Simulation summary

crystal & case & functional & remark & result \\
\hline
OH-terminated amorphous SiO2 (4.1 OH nm⁻²) & reaction [C2H3O2]* + Mo(PhEt)2 → [C2H3O2]Mo(PhEt)* + PhEt (Mo(PhEt)2 = bis(ethylbenzene)molybdenum) at a full inhibitor layer of acetic acid (bound by AcOH + OH* → C2H3O2* + H2O; 3.4 per nm²), 10 Pa gas pressure, 1.45 nm² cell & transition-state theory on HSE06-D3(BJ)//r²SCAN+rVV10 & not checked against measurements; from a constrained structure, not a true saddle; one patch of a glass that a learned potential made; the separated products may be too high; the slab has a lower form; with estimated vibrations & log10 of the net rate per site in s⁻¹ at 150 °C, for this reaction in the absence of competing ones -21.5; log10 of the net rate per site in s⁻¹ at 250 °C, for this reaction in the absence of competing ones -17.7; log10 of the net rate per site in s⁻¹ at 350 °C, for this reaction in the absence of competing ones -15.2 \\
oxygen interstitial in low-density a-InGaZnO4 with a density of 4.75 g cm⁻³ & at a site where it rests at charge 0 as a peroxide ion, with O bonded to Zn at 1.96 Å, Ga at 2.13 Å, and O bonded to Zn at 2.02 Å, In at 2.16 Å & HSE06 (relaxed in HSE06) & a learned potential made the glass; not checked against measurements, and a related check on crystals missed; one site in one model & correlation energy U including structural relaxation 0.22 eV \\